Simulation summary

| formula | space group | method | static dielectric constant ε_0 |
|---|---|---|---|
| BaPa2O6 | I4/mmm, #139 | r2SCAN | 28.3 |